Task: estimate the GGA-PBE result for a sheet of ZnMg2Cl6.
Answer: ionization energy 7.97 eV